Simulation summary

formula & symmetry & case & method & result \\
\hline
Ba1 Co1 Mn1 O5 Y1 & Pm & (001)-oriented surface, outermost layer O, subsurface Ba & r²SCAN & E_vac − EF 2.38 eV \\
α-Ge₃N₄ & - & self-trapped hole polaron & r²SCAN & self-trapping energy 0.27 eV; trap level above the valence band edge 0.92 eV; energy cost of the lattice distortion 0.65 eV \\